Calculated properties

ZnSn(BO3)2 in R-3 | DFT (r2SCAN) | heat of formation -2.20 eV per atom
Y5GeSi2 in Cmcm | r2SCAN+rVV10 | majority-minus-minority spin polarisation of the current 0.0 % | RMS Fermi velocity v_F,rms 2.29 10⁵ m/s | ω_p,min over all directions 1.65 eV | resistivity × mean free path (ρλ) 42.7 10⁻¹⁶ Ω m² | best-axis resistivity scaling figure of merit ρ_0 × λ 34.8 10⁻¹⁶ Ω m² | (ρλ)_max (worst axis) 48.7 10⁻¹⁶ Ω m²
molybdenum phosphide Mo2P in Amm2 | DFT (r2SCAN) | net magnetization 0.00 Bohr magnetons per atom
niobium rhenium silicide NbReSi in P-62m | DFT (r2SCAN) | ħω_p (r²SCAN) 2.83 eV | line resistivity at 8 nm linewidth and 300 K (square cross-section, r2SCAN) 71.0 μΩ·cm | ρ_ph(77 K) from Ziman's formula with r2SCAN 17.83 μΩ·cm | relative temperature coefficient of the electron-phonon resistivity, d(ln ρ)/dT, at room temperature 0.37 % per K | r2SCAN Drude scattering time τ at room temperature 5.2 fs | ratio of the largest to the smallest principal resistivity calculated with r2SCAN 3.06